Calculated properties

| Crystal | Symmetry | System | Theory | Result |
|---|---|---|---|---|
| Sc4S | R-3m | at 1 GPa | r2SCAN | DOS near EF (about ±0.2 eV) 1.217 states/eV per atom |
| AgRu₇ | P4/mmm, #123 | - | r2SCAN | DOS near EF (about ±0.2 eV) 0.990 states/eV per atom |
| Mg₂PdAg | P4/mmm, #123 | - | PBEsol | DOS near EF (about ±0.2 eV) 0.343 states/eV per atom; Hill shear modulus 31.01 GPa; Hill-averaged Young's modulus 83.01 GPa; elastic stiffness constant C11 103.8 GPa; elastic stiffness constant C12 78.69 GPa; elastic stiffness constant C13 77.67 GPa |
| SrCu₂Si | P6₃/mmc, #194 | in the unit cell of CaCu₂Si | PBEsol | DOS near EF (about ±0.2 eV) 0.338 states/eV per atom |